Calculated properties

We ran PBEsol on a (20-21)-oriented surface of ordered Hf0.25Ti0.75 (No. 194) and found that its E_vac − EF is 4.07 eV. We ran PBEsol on a (100)-oriented surface of MgCu4In (No. 216) and found that its E_vac − EF is 4.01 eV. We ran r2SCAN on the (10-17) surface of Pd7Ag6 (R-3m) and found that its E_vac − EF is 4.71 eV. When a (01-12)-oriented surface of Na6PdPb2 (No. 166) is calculated with r2SCAN, the E_vac − EF is 2.65 eV. When a (121)-oriented surface of LuNiRu (No. 74) (no spin) is calculated with r2SCAN, the E_vac − EF is 3.78 eV. When the (011) surface of La2Ni (Pnma) (no spin) is calculated with PBEsol, the E_vac − EF is 2.60 eV. In experiments on Pd2Si (P-62m), the work function is 5.1 eV. We ran r2SCAN on a (10-10)-oriented surface of Fe2P-type Pd2Si and found that its E_vac − EF is 4.68 eV. We ran r2SCAN on a (0001)-oriented surface of W3Fe2Si3 (No. 193) and found that its E_vac − EF is 4.27 eV. We ran PBEsol on a (121)-oriented surface of ScHf4TaGe4 (No. 83) and found that its E_vac − EF is 3.94 eV. We ran r2SCAN on a (110)-oriented surface of B33 TiNi (No. 63) (no spin) and found that its E_vac − EF is 3.10 eV. We ran r2SCAN on a (103)-oriented surface of Ta2Si (No. 140) and found that its E_vac − EF is 4.13 eV. We ran r2SCAN on a (021)-oriented surface of TbY2Ni (No. 62) and found that its E_vac − EF is 3.22 eV. When a (012)-oriented surface of Pd4GeSb (No. 62) is calculated with r2SCAN, the E_vac − EF is 4.56 eV. When a (105)-oriented surface of LiSc3O4 (No. 139) is calculated with r²SCAN+rVV10, the E_vac − EF is 2.77 eV. We ran r2SCAN on a (100)-oriented surface of Sc5Si4 (No. 62) and found that its E_vac − EF is 3.56 eV. When a (001)-oriented surface of Nb3Te2 (No. 139) is calculated with r²SCAN+D4, the E_vac − EF is 3.86 eV.